DFT results

LiMn6Ge6 (P6/mmm, hexagonal); r2SCAN; mass density 6.93 g cm⁻³; energy relative to competing phases 31 meV per atom; E_coh 3.56 eV atom⁻¹; density of states at the Fermi level 0.26 per eV per atom
RbYS2 (R-3m, rhombohedral); r2SCAN; mass density 3.61 g cm⁻³; energy relative to competing phases -200 meV per atom; E_coh 4.85 eV atom⁻¹